compound & symmetry & functional & calculated minimum vertical band gap [eV] \\
\hline
trigonal SrB2F8 & P-3m1 & DFT-HSE06 & 10.39 \\